DFT results

With PBEsol+DMFT, we obtain for Ni<sub>2</sub>PtPdGe<sub>2</sub> (P4mm) a theoretical band gap of 0.00 eV.